RaCoTeO6 (space group C2) was studied in r²SCAN+U, where its main component Vzz of the EFG tensor at Te equals 5.05 ×10²¹ V/m² and its tellurium electric field gradient (EFG) asymmetry parameter equals 0.17.